Calculated properties

compound, symmetry, system, theory, electronic DOS in a window of about ±0.4 eV centered on the Fermi energy [states/eV per atom]
Ca3Al4Sn2, P31m, "Mg substituting for Sn, 1 in 6", HSE06, 0.310
MgZr6Bi2, P31m, -, HSEsol, 0.536
SrAgAl6, P4/mmm, -, LDA, 0.284
NiAs-type SnCu, -, -, optB86b-vdW, 0.342
Ba₃In₃Ga₂, P6₃/mmc, "neutral N at an interstitial site, 32 atoms per supercell", r2SCAN, 0.446
ScHf₂Zn₉, C2/m, -, MS0, 0.599
Hf₃Co₂Zn₃, P31m, "Ni dopant on a Co site, sublattice concentration 1/6", r²SCAN+rVV10, 0.635
WInO₄, P2₁/c, "F dopant on an O site (2-fold site), sublattice concentration 1/16", r2SCAN, 0.409